Calculated properties

DFT (PBEsol) run on HfGe2Si3N8 [R-3m] finished: cell volume per atom = 9.7 Å3/atom
hybrid DFT (HSE06) run on MgV2S4 [C2/m], with the lattice vectors of MgV2Se4 finished: largest local spin magnetic moment μ_spin = 1.855 Bohr magnetons
r2SCAN+rVV10 run on Cr2O3 [R-3c] (remark: not the ground state) finished: total magnetic moment per atom = 1.20 μB/atom
DFT (PBEsol) run on InGaMgO4 [R3m] finished: computed band gap Eg = 2.10 eV
hybrid DFT (HSE06) run on sinoite (Si2N2O), under biaxial strain of -1.6% in the (100) plane finished: computed smallest valence-to-conduction band gap at the same k-point = 6.762 eV
DFT (PBEsol) run on InGa3Sb4 [I-42m] finished: Hill-averaged shear modulus GH = 27.47 GPa, aggregate Young's modulus Y (VRH) = 69.42 GPa, elastic constant C11 = 74.72 GPa, elastic constant C12 = 36.05 GPa, elastic constant C13 = 36.12 GPa, elastic constant C33 = 74.22 GPa
hybrid DFT (HSE06) run on RbKS [P4/nmm] finished: computed smallest valence-to-conduction band gap at the same k-point = 3.109 eV
DFT (r2SCAN) run on Rh3Pt3Au2Zn4 [I4/mmm], ε_[001] = -1.6%, uniaxial finished: cell length a = 4.241 Å, unit cell dimension c = 19.31 Å, calculated density = 14.81 g cm⁻³, average nearest-neighbour interatomic distance = 2.615 Å, shortest Rh nearest-neighbour distance = 2.574 Å, maximum first-shell Rh–neighbour separation r_max = 2.999 Å
DFT (r2SCAN) run on ScInAl2O6 [P-3m1] finished: hole effective mass (harmonic mean over directions) = 1.598 m0
HISS run on Ag2B2SeTe3 [C2] finished: computed band gap Eg = 2.07 eV
HSE06@PBE run on K2S [Fm-3m], ε_[111] = +2%, uniaxial finished: computed band gap Eg = 3.32 eV
HISS run on Ta6RuCo [Pm-3] finished: cell volume per atom = 16.3 Å3/atom